DFT results

With DD-r2SCAN, we obtain for La on Hf's site next to a vacancy of O in HfO2 [Pca21] (in its lowest form at each charge) (remark: not checked against measurements) a relaxation volume at charge +1, Fermi level at the top of the valence band of 8.3 Å3, a relaxation volume (charge state +1, electron reservoir at the CBM) of 10.1 Å3, a sensitivity of the defect formation energy to biaxial tensile strain in the (001) plane, charge state +1, electron chemical potential at the VBM of -124 meV/% and a dE^f/dε under [100] uniaxial tension, charge state +1, EF = EV of -80 meV/%.

With r2SCAN+rVV10//rev-vdW-DF2, we obtain for Al(CH3)2Cl adsorbed on Al-terminated θ-CuAl2(001) precovered with 3.8 (Cp) per nm² (in-plane cell area 1.83 nm²) (remark: the same calculation in rev-vdW-DF2 missed its lab check on clean surfaces; the surface itself rearranges; an adsorbed state may be short-lived; the search may have missed a lower arrangement of the layer; the clean surface's cell may differ in width; it binds differently on the clean surface) a change in adsorbate binding energy from the clean surface (positive = weakened, negative = strengthened) of 0.44 eV.

Calculations on the reaction HCl(g) → HCl(surface, split or whole) on tetragonal SrTiO3(001) (SrO termination), clean at the outset, carrying 7.4 adsorbed HCl per nm² (surface area of 1.21 nm² per cell) with HSE06//r2SCAN+rVV10 (remark: not checked against measurements; a rebuilt layer, which a real surface needn't reach) yield a mean reaction energy between zero coverage and this coverage of -1.84 eV and a mean ΔE_rxn from 5.0 nm⁻² up to this coverage of -1.40 eV.

With r2SCAN+rVV10, we obtain for substitutional Sb on the Se site in freestanding GaSe monolayer (remark: a lower bound, as the guest's own compounds aren't counted; not checked against measurements) an E^f[D^0] at the Ga-rich limit, with solid Sb as the Sb reservoir of 1.12 eV and an E^f[D^0] at the Se-rich limit, with solid Sb as the Sb reservoir of 2.38 eV.

With DFT-r2SCAN, we obtain for Zn-site Pd in wurtzite ZnO [P63mc, No. 186] (global-minimum configuration found for each charge state) (remark: not checked against measurements) a lowest eigenvalue of the elastic dipole tensor in charge state +1, with the Fermi level at the VBM (positive for lattice expansion) of 5.8 eV, a P2 (principal elastic dipole components ordered P1 ≤ P2 ≤ P3, positive = expansive), q = +1, EF = E_VBM of 7.0 eV and an elastic dipole tensor, max. principal value (q = +1, EF at VBM, > 0 for expansion) of 7.0 eV.

Calculations on the reaction Ru(cymene)(tmm)* → Ru(cymene)* + tmm* on Ru(0001) precovered with 5.0 H per nm² (1.59 nm² cell, cymene: p-cymene, tmm: trimethylenemethane) with optB88-vdW//rev-vdW-DF2 (remark: the same calculation in rev-vdW-DF2 missed its lab check on clean surfaces' barriers; the search may have missed a lower arrangement of the layer; DFT didn't follow the whole path) yield an ETS − EIS, with the adsorbed reactant as initial state of 0.86 eV.

With B3LYP-D4/C-PCM, we obtain for the second saddle point along the path for aqueous-phase Si–N cleavage by H2PO4⁻ in a Si(NHSiH3)2(NH2)–NH2 cluster representing silicon nitride (3 further explicit waters, etchant at 1 mol/L, associative path; at this point: H transfer) a Si-N bond distance (bond to the leaving group) of 2.062 angstrom and a magnitude of the imaginary vibrational frequency of 862 cm⁻¹.

With r2SCAN+rVV10, we obtain for rearranged bare monoclinic ZrO2(001) after adsorption of 11.2 HBr/nm² (surface area of 1.07 nm² per cell) (remark: a rebuilt layer, which a real surface needn't reach) a mean atoms-in-molecules (AIM) charge by Bader partitioning for added H with O coordination number 1 of 0.62 e and a mean H-O bond distance for added H coordinated to 1 O of 0.981 angstrom.

Calculations on Ge-site Gd in rutile GeO2 with DD-RSH-CAM yield a shortest Gd–O separation, defect charge +1 of 2.06 angstrom, an off-center distance of the Gd dopant, charge state +1 of 0.45 angstrom, a shortest Gd–O separation, defect charge 0 of 2.05 angstrom, an off-center distance of the Gd dopant, charge state 0 of 0.37 angstrom, a shortest Gd–O separation, defect charge -1 of 2.11 angstrom and an off-center distance of the Gd dopant, charge state -1 of 0.25 angstrom.

With HSE06 on r2SCAN geometries, we obtain for an O atom (bonded to 1 In, 1 Ga and 1 Zn; 3.90 Å from the defect) at interstitial H (charge -1; as H on metal; nearest metals Zn at 1.8 Å, Zn at 1.8 Å, Zn at 2.5 Å, Zn at 2.7 Å and In at 3.0 Å) in a-In–Ga–Zn–O with cation ratio In:Ga:Zn = 1:1:2 (remark: such values missed their lab check; a learned potential made the glass; usually not the lowest form at this charge) a ¹⁷O quadrupolar coupling constant C_Q of 3.90 MHz.

With PBEsol on HSE06 geometries, we obtain for Ga on Al's site next to a vacancy of O in θ-Al2O3 [C2/m] (charge +1, spin 1/2, on the Al site with 4 O at a mean 1.77 Å and the O site with 3 Al at a mean 1.83 Å, about Cs symmetry, nucleus: O with 4 Al at 1.85 to 2.00 Å, 4.05 Å from the atom with the most spin) (remark: this charge is never the stable one; the sign means little, as η is near 1) a CQ(¹⁷O) of -1.76 MHz.

With DFT-r2SCAN, we obtain for an N vacancy plus H close to the interface between Al2O3 and the (0001) face of GaN (1.5 Å deep in GaN, interface 1, Ga-face (0001) GaN/Al2O3) (remark: one site in one model; the passivant doesn't stay bonded at the defect; its depth differs with its charge; this method missed its lab check) an equilibrium O-H bond length, charge state +2 of 0.972 angstrom, a harmonic O–H stretching wavenumber in charge state +2 of 3650 cm⁻¹, an O-H stretching-mode wavenumber including anharmonicity, charge state +2 of 3471 cm⁻¹, a harmonic O–D stretching frequency, charge state +2 of 2657 cm⁻¹ and an anharmonic fundamental O–²H stretch wavenumber, charge state +2 of 2561 cm⁻¹.

With BEEF-vdW on rev-vdW-DF2 geometries, we obtain for an ordered monolayer of the alkyne C10H18 (C-H* + R-C≡CH → C-CH=CHR*, R = octyl) on H-passivated diamond(111) surface, with every outermost C atom capped by one H (packing density 5.21 molecules/nm², 2 per supercell) (remark: not checked against measurements) a reaction energy per molecule relative to the uncoated surface and gas-phase molecules (negative = favorable) of -1.35 eV.

With DFT-PBEsol, we obtain for randomly placed Pt atoms on Ni sites in NiSi2 [Fm-3m] (12.1 per 100 lattice sites, or 36% of the Ni sites) a minimum Pt–Pt nearest-neighbor distance of 3.86 angstrom, a shortest Pt–Ni distance of 3.80 angstrom, a shortest Pt–Si distance of 2.43 angstrom, a minimum Ni–Ni nearest-neighbor distance of 3.74 angstrom, a shortest Ni–Si distance of 2.31 angstrom and a minimum Si–Si nearest-neighbor distance of 2.49 angstrom.

With HSE06 at r2SCAN's lattice, we obtain for a pair made of a N self-interstitial and Ga-site Sc in hexagonal GaN (charge 0, C1 but nearly Cs symmetry, local vibrational mode: the 3rd highest of 3, in a phonon gap) (remark: its lab check passed, but had no case like this) a ν_harm of 401 cm⁻¹.

Calculations on the Si vacancy on the Si-terminated (112) surface of C11b MoSi2 (as-cleaved surface cell kept, top atoms shifted to the lowest minimum found) with DFT-r2SCAN (remark: this method missed its lab check on pure metals' adatoms; may depend on the cell's size; this form of the face wouldn't be stable in equilibrium) yield an Em (∥ [11-1]) of 1.04 eV and an Em (⊥ [11-1]) of 0.24 eV.

Calculations on a lattice S atom given an initial recoil energy in WS2 (2H, 3-fold W-coordinated PKA, 150 atoms, T = 0 K, r2SCAN+rVV10 lattice constants, PKA direction [-0.11 -0.89 1 -0.55] at 104° to a bond, impact parameter 1.1 Å on the S atom 4.7 Å ahead) with r2SCAN molecular dynamics yield a greatest distance of the primary recoil atom from its original site for an initial kinetic energy of 6.91 eV of 1.73 angstrom, a greatest distance of the primary recoil atom from its original site for an initial kinetic energy of 8.29 eV of 2.33 angstrom, a greatest distance of the primary recoil atom from its original site for an initial kinetic energy of 9.95 eV of 2.70 angstrom, a greatest distance of the primary recoil atom from its original site for an initial kinetic energy of 11.9 eV of 4.51 angstrom, a greatest distance of the primary recoil atom from its original site for an initial kinetic energy of 14.3 eV of 4.84 angstrom and a greatest distance of the primary recoil atom from its original site for an initial kinetic energy of 15.7 eV of 5.49 angstrom.

With rev-vdW-DF2//r2SCAN+rVV10, we obtain for O/Ag(111) with 13.9 O atoms nm⁻² adsorbed on the originally clean surface (surface area of 0.86 nm² per cell) (remark: a rebuilt layer, which a real surface needn't reach; r2SCAN+rVV10 missed its lab check on level shifts) a work function (WF) of 5.49 eV and a change in work function from the unmodified surface of 0.75 eV.

Calculations on P42/nmc tetragonal Hf0.75Zr0.25O2, Ga on 12.5% of cation sites, compensating O vacancies on 3.12% of O sites (fully relaxed Hf21Zr7Ga4O62 supercell, one special quasi-random structure) with DFT-HSE06 (remark: not checked against measurements; the tetragonal cell is distorted, and is tetragonal only on average) yield a mean optical dielectric constant of 4.40.

With B3LYP-D4/C-PCM, we obtain for the third transition state (TS3) on the pathway in which H2F3⁻ attacks Si(OSiH3)3-OSiH3 (a cluster representing SiO2) in water and cleaves its Si–O bond (3 further explicit waters, etchant at 1 mol/L, associative path; at this point: Si-O breaks) a Si-O bond distance (bond to the leaving group) of 2.268 angstrom and a magnitude of the imaginary vibrational frequency of 109 cm⁻¹.

Calculations on SiHI2 adsorption on the Ru/Si-terminated CsCl-type RuSi(110) surface bearing 12.3 O per nm² (in-plane cell area 0.97 nm²) with rev-vdW-DF2 (remark: this method missed its lab check on clean surfaces; the surface itself rearranges; the layer rearranges into a lower form than its reference; the search may have missed a lower arrangement of the layer; may include a further rebuilding of the surface) yield a formation energy E_f with respect to gaseous HI, SiH4 and H2 of -1.78 eV and a change in adsorbate binding energy from the clean surface (positive = weakened, negative = strengthened) of 1.72 eV.

With HSE06 ΔSCF on r2SCAN geometries, we obtain for La-site Zr in A-type La2O3 (charge -1, atom: O with 5 La at 2.48 to 2.81 Å, 3.4 Å from the defect) (remark: such values missed their lab check) an O 1s BE shift referenced to the same crystallographic site in the pristine host of -0.33 eV and a ΔEB(O 1s) relative to the perfect-crystal O site average of -0.59 eV.

With optB88-vdW//rev-vdW-DF2, we obtain for the reaction Ir(C2H4)2(Cp)* → Ir(C2H4)2* + (Cp)* on Ir(111) precovered with 5.6 CO per nm² (in-plane cell area 1.61 nm²) (remark: the same calculation in rev-vdW-DF2 missed its lab check on clean surfaces' barriers; any barrier to entering the layer is left out; DFT didn't follow the whole path) an ETS − E(gas-phase reactant) of -0.26 eV.

With RPBE, we obtain for intergranular diffusion of Ge along the Σ5 (210)[001] symmetrical tilt boundary in fcc Rh (remark: the same calculation in r2SCAN missed its lab check) a Ge_Rh–V_Rh pair migration barrier along [001] of 0.93 eV, a Ge_Rh–V_Rh pair migration barrier along [1-20] of 1.41 eV and a barrier to germanium migration by an interstitial or interstitialcy mechanism along [001] of 1.04 eV.